Calculations on the reaction H* + H* → H2(g) (recombinative desorption) at an atom of a step's edge and a top atom bonded to it (Si-H and C-H) on H-saturated 4H-SiC(0001̄) with single-bilayer steps (in-plane supercell area 2.62 nm²) with RPBE//r2SCAN+rVV10 (remark: not checked against measurements) yield a reaction energy with products at infinite separation of 2.53 eV, a pre-desorption reaction energy (to adsorbed products) of 2.58 eV and a desorption energy of the gaseous product of -0.05 eV.

With optB88-vdW//rev-vdW-DF2, we obtain for the decomposition of surface-bound Si₂H₆ to surface-bound SiH₃SiH₂ and H on Mo(110) with 5.3 coadsorbed Cl atoms per nm² (slab cell with a surface area of 1.12 nm²) (remark: not checked against measurements; an adsorbate has partly split; it may split as it lands; the layer rearranges into a higher form than its reference, and a lower one may exist; an adsorbed state may be short-lived) a ΔE of reaction with adsorbates at infinite separation of 0.15 eV.

With r2SCAN+rVV10//rev-vdW-DF2, we obtain for the reaction Al(hfac)(CH3)* → Al(hfac)* + CH3* on Al-terminated θ-CuAl2(001) (hfac: hexafluoroacetylacetonate) (remark: this method puts whole depositions too far uphill) a ΔE of reaction with adsorbates at infinite separation of 0.92 eV.

With RPBE//rev-vdW-DF2, we obtain for the dissociation of adsorbed NHNH into adsorbed NHN and H on Rh(111) (remark: not checked against measurements) a ΔE of reaction with adsorbates at infinite separation of -0.27 eV.

Calculations on the reaction Si2H5* → SiH2* + SiH3* (decomposition of an adsorbed fragment; the group's SiH3 moves to a surface Si atom that is three or more bonds from its site, and its Si atom bonds to a surface Si atom that is two bonds from its site) at the two atoms of one dimer (Si-Si2H5 and Si-H) on otherwise unpassivated Si(001)-(2×1) (in-plane supercell area 2.36 nm²) with r2SCAN+rVV10 (remark: not checked against measurements; a state with two lone dangling bonds may have a lower, spin-polarized form; other bonds change too) yield an energy of the products relative to the reactants of -0.74 eV.

Calculations on the reaction Si-O + H2O → Si-OH + H-O of one molecule with one Si-O bond in OSG (SiCOH) with two methyl groups per three Si atoms (modeled as Si₂₇C₁₈O₄₅H₅₄) (for one representative 1.62 Å Si–O bond, attacked Si coordinated by 3 O and 1 C, leaving O by 2 Si, Si–O–Si angle 150°) with PBE0-D3(BJ) on r2SCAN+rVV10 geometries (remark: the same calculation in r2SCAN+rVV10 missed its lab check on reaction energies; the glass is a bond-switching model) yield a product-state energy with the free molecule plus empty glass as the zero of energy (negative = more stable) of 0.13 eV.

With ωB97M-V//r2SCAN+rVV10, we obtain for the reaction OH* → O* + H* (decomposition of an adsorbed fragment; the group's H moves to a surface N atom that is three or more bonds from its site, and its O atom bonds to a surface Ga atom that is two bonds from its site) at two bonded surface atoms (Ga-OH and N-H) on otherwise adsorbate-free GaN(101̄0) surface (in-plane supercell area 1.32 nm²) (remark: not checked against measurements) an energy of the products relative to the reactants of 0.88 eV and a ΔEr (product at best site found) of 0.41 eV.

With rev-vdW-DF2//r2SCAN+rVV10, we obtain for the reaction Ru(dmpd)2 → C14H21Ru* + H* (by C-H scission; Ru(dmpd)2 = bis(2,4-dimethylpentadienyl)ruthenium) at a full inhibitor layer of bis(dimethylamino)dimethylsilane (bound by SiMe2(NMe2)2 → SiC6H17N2* + ½ H2; 1.9 per nm²) on bare Ru(0001) (1.57 nm² cell) (remark: not checked against measurements; a product has no bond to the surface, and might desorb; the inhibitors move aside, over an unknown barrier) a reaction energy with the products still adsorbed, referenced to the separated reactants of 0.96 eV.

With RPBE//rev-vdW-DF2, we obtain for surface decomposition of CH₃O* to CH₃* + O* on the Si termination of TaSi₂(101̄2) (remark: not checked against measurements; the surface itself rearranges) a ΔE of reaction with adsorbates at infinite separation of -1.10 eV.

With rev-vdW-DF2, we obtain for the reaction AlH(N(CH3)2)2* → AlH(N(CH3)2)* + N(CH3)2* on Al/Ni-terminated NiAl(110) (remark: this method puts whole depositions too far uphill) a ΔE of reaction with adsorbates at infinite separation of 0.74 eV.

Calculations on the reaction AlHI* → AlH* + I* on Al-terminated Al3Ta(110) with rev-vdW-DF2 (remark: this method puts whole depositions too far uphill) yield a ΔE of reaction with adsorbates at infinite separation of 0.34 eV.

Calculations on the reaction SiN(CH3)2* → N(CH3)2* + Si* on Si-terminated HfSi(210) (axes b < c < a) with optB88-vdW//rev-vdW-DF2 (remark: not checked against measurements) yield a ΔE of reaction with adsorbates at infinite separation of 0.34 eV.

Calculations on the reaction Ru(PhEt)(Et-chd) → Ru(PhEt)* + Et-chd (Ru(PhEt)(Et-chd) = (1-ethyl-1,4-cyclohexadiene)(ethylbenzene)ruthenium) at a full inhibitor layer of (dimethylamino)trimethylsilane (bound by SiMe3(NMe2) + H* → SiC3H9* + C2H7N; 2.8 per nm²), less one molecule per cell, on amorphous SiO2 with 4.1 OH per nm² (1.45 nm² cell) with r2SCAN+rVV10 (remark: not checked against measurements; a spectator ligand has slipped on or left its metal; one patch of a glass that a learned potential made; the slab has a lower form) yield an overall reaction energy, separated reactants to separated products of 2.07 eV.

Calculations on the reaction Ru(dmbd)(CO)* → Ru(CO)* + dmbd* on Ru/Si-terminated CsCl-type RuSi(110) (dmbd: 2,3-dimethylbutadiene) with rev-vdW-DF2 (remark: this method puts whole depositions too far uphill) yield a ΔE of reaction with adsorbates at infinite separation of 1.02 eV.

With RPBE//rev-vdW-DF2, we obtain for SiH₂F₂_ads → SiH₂F_ads + F_ads on silicon-terminated TiSi₂(111) with the C54 structure (remark: not checked against measurements) a ΔE of reaction with adsorbates at infinite separation of 0.14 eV.

Calculations on the elementary step SiCl₃OC(CH₃)(CHC(CH₃)(O))* → acac* + SiCl₃* over the Co/Si-terminated CoSi(100) slab (acac: acetylacetonate) with RPBE//rev-vdW-DF2 (remark: not checked against measurements; a lower, chelated state may have been missed) yield a ΔE of reaction with adsorbates at infinite separation of -0.77 eV.

Calculations on surface decomposition of Nb(CH₃)* to Nb(CH₂)* + H* on the Si termination of NbSi₂(101̄2) with rev-vdW-DF2 (remark: this method puts whole depositions too far uphill) yield a ΔE of reaction with adsorbates at infinite separation of -0.01 eV.

Calculations on surface decomposition of SiH₂F* to SiHF* + H* on the Si termination of Mo₃Si(110) with r2SCAN+rVV10//rev-vdW-DF2 (remark: not checked against measurements) yield a ΔE of reaction with adsorbates at infinite separation of 0.05 eV.

With HSE06-D3(BJ)//r2SCAN+rVV10, we obtain for the reaction O-H* + HfCp2Cl2 → O-Hf(C5H5)Cl2* + CpH (HfCp2Cl2 = dichlorobis(cyclopentadienyl)hafnium) on hydroxylated monoclinic ZrO2(-111), with 4.5 bridging OH per nm² (1.33 nm² cell) (remark: not checked against measurements; other bonds change too; the gaseous product is hardly bound there) a reaction energy with the products still adsorbed, referenced to the separated reactants of -1.29 eV.

With RPBE//rev-vdW-DF2, we obtain for I scission step SiIOC(CH₃)(CHC(CH₃)(O))* → SiOC(CH₃)(CHC(CH₃)(O))* + I* on the Si termination of CoSi₂(111) (remark: not checked against measurements) a ΔE of reaction with adsorbates at infinite separation of -0.59 eV.

Calculations on CH₃O* dissociation to HCHO* + H* on Si-terminated PtSi(011) (cell axes ordered b < a < c) with optB88-vdW//rev-vdW-DF2 (remark: not checked against measurements) yield a ΔE of reaction with adsorbates at infinite separation of 0.18 eV.

With RPBE//r2SCAN+rVV10, we obtain for the etch step (*NH)2(*O)SiF + HF(g) + H2O(g) → (*NH)2SiF2 + *OH + H2O(g) (HF breaking the Si-O back bond, with H2O as the proton's relay) on amorphous Si₂N₂O with NH₂, OH and NH surface densities of 1.7, 3.4 and 3.4 nm⁻², respectively (Si center with initial d(Si–F) = 1.59 Å, d(Si–O) = 1.64 Å and d(Si–N) = 1.69, 1.71 Å, breaking the 1.64 Å bond, cell area 1.18 nm²) (remark: not checked against measurements; its edge-sharing tetrahedra may be unusually reactive; one patch of a glass that a learned potential made; one site of one small amorphous model; the surface is metastable, as it has a lower form) an overall reaction energy (isolated reactants to isolated products) of -0.52 eV, an energy change on forming the adsorbed products from the separated reactants of -0.60 eV and a desorption energy of the gas-phase product of 0.08 eV.

With rev-vdW-DF2, we obtain for *Al(CH₃)₂Cl → *Al(CH₃)₂ + *Cl on the Al/Co-terminated CoAl(110) facet (remark: this method puts whole depositions too far uphill) a ΔE of reaction with adsorbates at infinite separation of -0.20 eV.

With r2SCAN+rVV10//rev-vdW-DF2, we obtain for the reaction CH3CH2CH2CH3* → CH3CH2CH2CH2* + H* on Al-terminated Al3Ti(110) (remark: not checked against measurements) a ΔE of reaction with adsorbates at infinite separation of 0.58 eV.